DFT results

compound, space group, system, theory, remark, result
InGaZnO4 in the amorphous phase, -, "O atom (bonded to 3 In; 3.04 Å from the defect) at an O vacancy holding one H (charge +1; as H on metal; the missing O was bonded to 2 In and 1 Ga; nearest metals Ga at 1.9 Å, In at 2.1 Å, In at 2.7 Å, In at 3.5 Å and In at 3.6 Å)", r2SCAN, "not checked against measurements; a learned potential made the glass; without the cell's charged background, about 0.2 eV higher per unit of positive charge; with the core hole its sign may differ", initial-state oxygen 1s core-electron binding energy minus its mean value in the film without defects -0.17 eV; defect-induced initial-state shift in the O 1s binding energy of the same atom 0.21 eV
perovskite compound LaScO3, -, "space group Pnma, zero stress, pseudocubic axes with a ≤ b ≤ c", r²SCAN+rVV10, not checked against measurements, average inter-octahedral bond angle at the shared anions 148.7 degrees; maximum angular distortion of the unit cell from 90° 1.1 degrees
clean Ru(0001) surface, -, "tetraisopropoxohafnium adsorbed, 1.57 nm² surface unit cell", transition-state theory on rev-vdW-DF2//r²SCAN+rVV10, this method missed its lab check on desorption, Arrhenius Ea for molecular desorption at 250 °C 2.75 eV; log10 of the first-order rate constant for molecular desorption in s⁻¹ at 150 °C -10.5; log10 of the first-order rate constant for molecular desorption in s⁻¹ at 250 °C -4.2; log10 of the first-order rate constant for molecular desorption in s⁻¹ at 350 °C 0.0; log10 of the first-order rate constant for molecular desorption in s⁻¹ at 450 °C 3.1
CHCHCHCCH adsorbed on Ni/Si-terminated NiSi(010) (axes b < a < c), -, -, RPBE//rev-vdW-DF2, the same calculation in rev-vdW-DF2 missed its lab check, energy of formation from CH4(g) and H2(g) 6.68 eV
amorphous indium gallium oxide with an atomic In:Ga ratio of 1:1, -, "O atom (bonded to 2 In and 2 Ga at 1.92 to 2.32 Å), undefected host, quenched structure no. 1", LAK on r²SCAN geometries, such values missed their lab check; a learned potential made the glass, oxygen-17 quadrupolar coupling C_Q 3.34 MHz
gas-phase dissociative ionization e⁻ + AlCl(NMe2)2 → AlCl(NMe2)⁺ + NMe2 + 2 e⁻, -, -, ωB97M-V//ωB97X-D3(BJ), not checked against measurements, thermochemical reaction threshold ΔE(0 K) 10.96 eV
gas-phase reaction GaH2Me → GaH + CH4, -, -, ωB97M-V//PBE0-D3(BJ), not checked against measurements, one-step enthalpic barrier at 298 K 271.4 kJ mol⁻¹; one-step activation free energy at 298 K and 1 bar 268 kJ mol⁻¹; one-step activation free energy at 500 K and 1 bar 265 kJ mol⁻¹; one-step activation free energy at 700 K and 1 bar 261 kJ mol⁻¹
isolated neutral P–Au diatomic system, -, lowest-energy electronic state found, scalar-relativistic r²SCAN, -, energy of the HOMO with the atoms 0.25 Å apart -5.75 eV; energy of the HOMO with the atoms 0.3 Å apart -4.45 eV; energy of the HOMO with the atoms 0.35 Å apart -6.64 eV; energy of the HOMO with the atoms 0.4 Å apart -6.75 eV; energy of the HOMO with the atoms 0.45 Å apart -7.07 eV; energy of the HOMO with the atoms 0.5 Å apart -7.58 eV
"4H-SiC:Al (P63mc, [Al] = 1.0×10²¹ cm⁻³, 2.08% of C sites)", -, "periodic array of neutral dopants, site beside 4 Si (hexagonal), at the undoped r2SCAN lattice, site symmetry 3m", r2SCAN, "not checked against measurements; another form is close in energy, and other methods may prefer it", direction-averaged linear strain of the lattice at zero stress 0.631 %; eigenstrain along the c axis 0.773 %; strain ⊥ c expected on cell optimisation 0.560 %; linear lattice strain per unit dopant concentration 6.26 Å³; theoretical ΔEg from dopant-induced strain only -0.010 eV
isolated neutral B–V diatomic system, -, "lowest-energy electronic solution found, head-on encounter, energy as ECM", scalar-relativistic LDA, not checked against measurements, classical turning point at 1000 eV 0.3076 angstrom; classical turning point at 3000 eV 0.185 angstrom
wurtzite Al0.75Sc0.25N containing 8.33 at.% boron relative to total cations, -, "(0001) film, +3% epitaxial strain, one Al32Sc12B4N48 SQS supercell", LDA, the same calculation in r2SCAN+rVV10 missed its lab check, kt2 (electromechanical coupling) 38.6 %
Al3Sc, Pm-3m, "randomly placed Al vacancies, 12.0 per 100 lattice sites, or 16% of the Al sites", PBEsol, -, Fermi-level DOS per atom 0.46 states/(eV atom)